First-principles data

| formula | symmetry | system | theory | result |
|---|---|---|---|---|
| Sc3NiAl3Si2 | - | (10-10) film, about 11 Å thick (on the ordered crystal's own axes), with Ti for the outermost Sc | r²SCAN | work function 3.91 eV |
| Zn$_{5}$Te$_{2}$SSe$_{2}$ | P1 | phosphorus-on-tellurium substitution (P$_\text{Te}$) (site 2 of 2), 25% P | optPBE-vdW | theoretical widest gap near the Fermi level 1.386 eV; theoretical gap between filled and empty levels 0.000 eV |